Formula  Symmetry  Case  experiment  Method  Remark  Result
AlTi3N2 MAX phase (10-10)  -  terminated by 0.5 Al (out of AlTi), with Ti (out of TiN), N (out of TiN), Al0.5Ti (out of AlTi) and TiN beneath  -  r2SCAN  -  WF 3.65 eV
HoNiO3 (121)  Pnma  O-terminated, with 4 O and Ho beneath  -  r2SCAN  -  outward shift δz of outer O atoms with respect to mid-slab -0.75 Å
Sr2RhO3 (001)  Immm  O-terminated, with Sr beneath  -  r2SCAN  -  surface energy 0.75 J/m^2
tetragonal Sr2MgMoO6  -  self-trapped electron polaron  -  r2SCAN  -  self-trapping energy 0.33 eV; level depth from the CBM (E_CBM − E) 1.13 eV; strain energy of the distorted lattice 0.80 eV
Ba2LaTaO6  C2/m  N on O's site, site 8j at 0.04 0.27 0.31  -  r2SCAN with HSE06 band edges  further charges may be stable  transition level ε(+2/+3) measured from the VBM 1.24 eV; transition level ε(+2/+3) measured down from the CBM 3.86 eV; transition level ε(+1/+2) measured from the VBM 1.91 eV; transition level ε(+1/+2) measured down from the CBM 3.19 eV; transition level ε(-1/+1) measured from the VBM 2.05 eV; transition level ε(-1/+1) measured down from the CBM 3.05 eV
ferroelectric orthorhombic HfO2  -  (Ta_Hf–La_Hf) defect complex  -  PBE0  some electrons of La_Hf–Ta_Hf(-5) may be the host's own; La_Hf–Ta_Hf(-5) may not be converged; some electrons of Ta_Hf(-4) may be the host's own  binding energy (La_Hf′ + Ta_Hf′′′′ → (La_Hf-Ta_Hf)′′′′′, positive if bound) -0.19 eV
cubic PbZrO3  Pm-3m  -  density = 7.9826 g/cm³ (cubic perovskite, 520 K, X-ray density from lattice constant)  r2SCAN  -  energy above the convex hull 92 meV/atom; cohesive energy of the solid 6.06 eV atom⁻¹; theoretical density 7.99 g/cm³; ΔE_f with SOC -2.584 eV atom⁻¹
monoclinic ZrO2  -  (Ca_Zr–Al_Zr) defect complex  -  HSE06  the host may rearrange around Al_Zr–Ca_Zr(0); the host may rearrange around Ca_Zr(0)  binding energy (Al_Zr× + Ca_Zr× → (Al_Zr-Ca_Zr)×, positive if bound) 1.26 eV
Cd2ZnSe2S  Cmc2_1  Li_Cd defect  -  r2SCAN+rVV10 with HSE06 band edges  further charges may be stable  unpaired electron count at charge 0 1; unpaired electron count at charge -1 0.00
Al2CS  P-4m2  V_Al defect, at the chemical potential limit most favorable to the defect  -  r2SCAN with HSE06 band edges  further charges may be stable  defect formation energy E^f for a mid-gap Fermi level 4.14 eV
TiGeO4  P2_1/c  V_Ti defect, at the chemical potential limit most favorable to the defect  -  r2SCAN with HSE06 band edges  -  defect formation energy E^f for a mid-gap Fermi level 4.70 eV
Sn6SiO8 (10-10)  P6_3mc  Sn-terminated, with O beneath, from the bulk band edges  -  r2SCAN  -  ionization potential (IP) 5.45 eV
Si2(CN2)N2  Aea2  N_i defect  -  r2SCAN with HSE06 band edges  -  transition level ε(0/+1) measured from the VBM 1.58 eV; transition level ε(0/+1) measured down from the CBM 4.20 eV; transition level ε(-1/0) measured from the VBM 2.31 eV; transition level ε(-1/0) measured down from the CBM 3.46 eV; transition level ε(-2/-1) measured from the VBM 3.43 eV; transition level ε(-2/-1) measured down from the CBM 2.34 eV
Ba2Cu3P4  Ibam  -  -  r2SCAN  -  volume 19.9 Å³ per atom
chalcopyrite AgAlSe2  -  Sr_Ag defect  -  r2SCAN with HSE06 band edges  -  transition level ε(0/+1) measured from the VBM 2.27 eV; transition level ε(0/+1) measured down from the CBM 0.03 eV
Sc2GeO5 (100)  C2/c  O-terminated, with ScO, GeO, ScO, O, O, ScO, GeO, ScO, O, O and ScO beneath  -  r2SCAN  -  outward shift δz of outer O atoms with respect to mid-slab 0.10 Å
Na8Ga2O7  P21/c  O vacancy, site 4e at 0.04 0.65 0.61, in the growth that favours it most  -  r2SCAN with HSE06 band edges  further charges may be stable  defect formation energy E^f for a mid-gap Fermi level 0.03 eV
Co3Cr4(PO4)6  P-1  (010) surface, ending in CrO3 over P  -  r2SCAN+U  -  surface energy 1.00 J/m^2
ZnGeAsP (001)  I2_12_12_1  terminated by half a layer of As, with ZnGe beneath, from the bulk band edges  -  HSE06  -  EA 3.84 eV
YV2Al20  Fd-3m  Vac_Y× defect, yttrium chemical potential at its upper limit  -  r2SCAN  -  formation energy before relaxation 2.67 eV; change in total magnetic moment 0.0 Bohr magnetons
Y2Si2O7 (103)  P2_1/m  SiO2-terminated, with Y2O3 beneath, from the bulk band edges  -  r2SCAN  -  EA 0.69 eV
AuAsOS  P2_1  N_S defect, Wyck. 2a, frac. coords. 0.22 0.2 0.81, most defect-favoring growth limit  -  r2SCAN with HSE06 band edges  further charges may be stable  formation energy (charge +1, Fermi level at VBM) 3.12 eV; formation energy (charge 0, Fermi level at VBM) 3.02 eV; formation energy (charge -1, Fermi level at VBM) 4.26 eV
Ca2CuZn2P3  P6_3/mmc  V_Cu defect  -  r2SCAN with HSE06 band edges  -  transition level ε(-1/0) measured from the VBM 0.05 eV; transition level ε(-1/0) measured down from the CBM 0.83 eV
Ta5Ge3  I4/mcm  -  -  r2SCAN  -  DOS at the Fermi level (SOC included) 0.32 per eV per atom